| Crystal | Space group | Case | Functional | Volume that one added Co atom takes up [Å³] | Change of the cell's net moment with one Co atom added [μB] |
|---|---|---|---|---|---|
| ordered In0.75Al0.25N | Cm | Co at an interstitial site (Co_i) | DFT (r2SCAN) | 16.1 | 1.47 |